First-principles data

SrCu2O2 [I41/amd] was studied in PET-OMAD-S (machine-learned potential), where its volume equals 14 A^3/atom.
Within DFT-PBEsol, HfTiSn2C4 [P3m1] is found to have a volume of 15 A^3/atom.